Simulation summary

HgZn3Te4 (space group P-43m) by r²SCAN+rVV10 => density 6.34 g/cm³, energy above competing phases 10 meV/atom, cohesive energy 2.41 eV/atom
infinite-layer SrFeO2 by r²SCAN+rVV10 => mean electron mass 0.34 m_e